At the r2SCAN+rVV10 level, La2BiTe (I41/amd) shows a lowest E_f (antisite pair) of 0.05 eV. At the DFT-r2SCAN level, Ba2AuBi (Fm-3m) shows a lowest E_f (antisite pair) of 1.42 eV. At the DFT-r2SCAN level, Tc2FeSi (Fm-3m) shows a lowest E_f (antisite pair) of 0.83 eV. At the r2SCAN+rVV10 level, BiSb3Te6 (R3m) shows a lowest E_f (antisite pair) of -0.03 eV.